Simulation summary

We ran HSEsol on rock-salt PbS(001) surface (d_slab = 15.0 Å) and found that its EA is 3.5 eV. Measurements on PbS (Fm-3m) find an electron affinity of 4.6 eV (300 K).
When a two-dimensional structure of ordered In0.5Ga0.5S in P3m1, No. 156 (1L) is calculated with PBE+D3(BJ) (remark: doubtful), the EA is 4.2 eV.